Calculated properties

RbN₃(112)/monoclinic Ga₂O₃(100) by r²SCAN+rVV10 => ideal work of separation (W_sep) 0.681 J m⁻², shortest nearest-neighbour distance across the interface 2.13 Å, interface dipole (ID) -1.86 eV
ScSi(001)/Hf(101̄0) by r²SCAN+rVV10 => ideal work of separation (W_sep) 2.87 J m⁻², shortest nearest-neighbour distance across the interface 2.58 Å, Φ(film) − Φ(substrate) -0.225 eV
Bi₂O₂Se(101)/MoSe₂(0001), coincidence cell 2 by r²SCAN+rVV10 => ideal work of separation (W_sep) 0.359 J m⁻², shortest nearest-neighbour distance across the interface 3.31 Å, interface dipole (ID) -0.190 eV
Sn(100)/AlInN₂(100) [wurtzite (11-20)] by r²SCAN+rVV10 (remark: this method failed a lab check: work of separation) => ideal work of separation (W_sep) 1.43 J m⁻²
RbHoO₂(101̄1)/CaO(100) by r²SCAN+rVV10 => ideal work of separation (W_sep) 0.434 J m⁻², shortest nearest-neighbour distance across the interface 2.40 Å, interface dipole (ID) -2.11 eV
Pn-3m Cu2O(110) on F-43m CdSe(110) by r²SCAN+rVV10 => ideal work of separation (W_sep) 1.17 J m⁻², shortest nearest-neighbour distance across the interface 2.27 Å, interface dipole (ID) -0.696 eV
Amm2 BaTiO3(100) on Cmc21 Cs2Se3(010) by r²SCAN+rVV10 => ideal work of separation (W_sep) 0.692 J m⁻², shortest nearest-neighbour distance across the interface 2.78 Å, interface dipole (ID) 2.08 eV
R-3m LaSb5O12(10-14) on F-43m CuI(110) by r²SCAN+rVV10 => ideal work of separation (W_sep) 0.622 J m⁻², shortest nearest-neighbour distance across the interface 1.86 Å, interface dipole (ID) 1.04 eV
ZrAl₃(101)/Ru(101̄0), coincidence cell 4 by r²SCAN+rVV10 => ideal work of separation (W_sep) 4.53 J m⁻², shortest nearest-neighbour distance across the interface 2.30 Å, Φ(film) − Φ(substrate) -0.525 eV
TaSe₃(101̄)/cubic TaN(100) by r²SCAN+rVV10 => ideal work of separation (W_sep) 0.910 J m⁻², shortest nearest-neighbour distance across the interface 2.54 Å, Φ(film) − Φ(substrate) 2.08 eV
Mg(0001)/BaNbO₃(100) by r²SCAN+rVV10 => ideal work of separation (W_sep) 0.982 J m⁻², shortest nearest-neighbour distance across the interface 2.17 Å, Φ(film) − Φ(substrate) 1.50 eV
VN(100)/TeO₂(101) by r²SCAN+rVV10 (remark: this method failed a lab check: work of separation) => ideal work of separation (W_sep) 0.910 J m⁻²
NbSe₃(001)/Gd₂Ti₂O₇(110) by r²SCAN+rVV10 (remark: this method failed a lab check: work of separation) => ideal work of separation (W_sep) 0.742 J m⁻²
In(110)/Fe₄N(100) by r²SCAN+rVV10 => ideal work of separation (W_sep) 2.58 J m⁻², shortest nearest-neighbour distance across the interface 2.63 Å, Φ(film) − Φ(substrate) -0.0878 eV
I4/mmm Ba2ZrO4(001) on Fm-3m PbTe(100) by r²SCAN+rVV10 => ideal work of separation (W_sep) 0.505 J m⁻², shortest nearest-neighbour distance across the interface 2.24 Å, interface dipole (ID) -1.63 eV
CuGaSe₂(101)/SrCN₂(011̄2), coincidence cell 3 by r²SCAN+rVV10 => ideal work of separation (W_sep) 0.578 J m⁻², shortest nearest-neighbour distance across the interface 1.99 Å, interface dipole (ID) 1.05 eV